Compound; Symmetry; System; Method; Result
ZrWMo4N6; P3m1; at 8 gigapascals; rev-vdW-DF2; density of states within about 0.4 eV of the Fermi energy 0.403 states/eV per atom
AuCu2Sn3; Cm; +1.5% biaxial strain in (001), no Poisson relaxation; r2SCAN; "density of states within about 0.4 eV of the Fermi energy 0.356 states/eV per atom; E(ε) − E(0) 5.235 meV per atom; average in-plane stress (tensile positive) 2.695 GPa"
ThTiB4; Cmmm; using the ThVB4 cell parameters; r2SCAN; density of states within about 0.4 eV of the Fermi energy 0.291 states/eV per atom
Cu2CoAl; P-3m1; [0001] axis strained by +1.5%, remaining dimensions unchanged; PBE; "density of states within about 0.4 eV of the Fermi energy 0.689 states/eV per atom; largest on-site spin moment 1.730 μ_B; E(ε) − E(0) 2.023 meV per atom; uniaxial stress σ (positive in tension) 3.585 GPa"
PdSe2; Pa-3; at 3 GPa; PBEsol; density of states within about 0.4 eV of the Fermi energy 0.552 states/eV per atom
MoReS3Se; Pmm2; strained +3.6% in shear between [001] and [100]; PBE+D3(BJ); "density of states within about 0.4 eV of the Fermi energy 0.435 states/eV per atom; E(ε) − E(0) 5.551 meV per atom; shearing stress (τ) 2.771 GPa"
KInP2Te7; C2; -; r2SCAN; density of states within about 0.4 eV of the Fermi energy 0.288 states/eV per atom
Pt5Ni3Ge2Si6; Pm; -; PBE; density of states within about 0.4 eV of the Fermi energy 0.303 states/eV per atom